Simulation summary

* orthorhombic Ba2InN (space group Cmcm, orthorhombic): r2SCAN+rVV10 formation energy from the elements -0.59 eV/atom
* Cs4NpF10 (space group I4/m): r²SCAN formation energy from the elements -3.12 eV/atom
* orthorhombic K2ThF6 (space group Immm, orthorhombic): r²SCAN formation energy from the elements -3.88 eV/atom
* trigonal Cs2GdErTe4 (space group P-3m1, trigonal): r2SCAN+rVV10 formation energy from the elements -1.65 eV/atom
* C8H8N2 (space group P212121): r2SCAN+rVV10 formation energy from the elements -0.02 eV/atom
* BiMg2O4 (space group C2/m): r²SCAN formation energy from the elements -2.05 eV/atom
* Y3BiSe (space group Pnma): r2SCAN+rVV10 formation energy from the elements -1.26 eV/atom
* Mg(BF4)3 (space group P63/m): r2SCAN+rVV10 formation energy from the elements -2.97 eV/atom
* tetragonal La2TiPd3Sb4 (space group P-4m2, tetragonal): r²SCAN formation energy from the elements -0.89 eV/atom
* monoclinic AgPu2F8 (space group C2/m, monoclinic): r²SCAN formation energy from the elements -3.50 eV/atom
* monoclinic La2Y2Co (space group C2/m, monoclinic): r²SCAN formation energy from the elements 0.03 eV/atom
* orthorhombic Nb2Ru3Al (space group Cmmm, orthorhombic): r²SCAN formation energy from the elements -0.52 eV/atom
* tetragonal Sr2Ni3GaGe4 (space group P-4m2, tetragonal): r²SCAN formation energy from the elements -0.47 eV/atom
* Sc11In9Ga4 (space group Cmmm): r²SCAN formation energy from the elements -0.55 eV/atom
* monoclinic YAgCuTe3 (space group P21/m, monoclinic): r2SCAN+rVV10 formation energy from the elements -0.65 eV/atom
* hexagonal La3AuIn3Ge2 (space group P-62m, hexagonal): r²SCAN formation energy from the elements -0.79 eV/atom
* monoclinic Hf2ZrBi (space group P21/m, monoclinic): r²SCAN formation energy from the elements -0.26 eV/atom
* orthorhombic Hf2ZrN (space group Pnna, orthorhombic): r²SCAN formation energy from the elements -1.04 eV/atom
* monoclinic C6H6CuN8O4 (space group P21/c, monoclinic): r2SCAN+rVV10 formation energy from the elements -0.21 eV/atom
* orthorhombic CrFeRuAl (space group Imm2, orthorhombic): r²SCAN formation energy from the elements -0.13 eV/atom
* monoclinic K3Na3CuBr8 (space group C2/m, monoclinic): r2SCAN+U+rVV10 formation energy from the elements -1.56 eV/atom
* rhombohedral LaGaF (space group R-3m, rhombohedral): r²SCAN formation energy from the elements -2.39 eV/atom
* C7H4EuO5P (space group Pna21): r2SCAN+rVV10 formation energy from the elements -1.03 eV/atom
* monoclinic Sc3Zr2NbN6 (space group C2/m, monoclinic): r²SCAN formation energy from the elements -1.97 eV/atom